Simulation summary

When c-BN(110)/trigonal SiO2(10-10) is calculated with r2SCAN+rVV10, the shortest interfacial contact distance is 1.42 Å and the interfacial dipole is -1.57 eV. We ran r2SCAN+rVV10 on fcc Rh(100)/monoclinic NdSe2(100) and found that its shortest interfacial contact distance is 2.47 Å and its interfacial dipole is 0.21 eV. We ran r2SCAN+rVV10 on P4/mmm FeNi(100) on P-3m1 La2O3(0001) and found that its shortest interfacial contact distance is 1.95 Å and its interfacial dipole is 1.67 eV. We ran r2SCAN+rVV10 on cubic TiC(100)/rhombohedral KYS2(10-11) and found that its shortest interfacial contact distance is 2.80 Å and its interfacial dipole is 1.41 eV.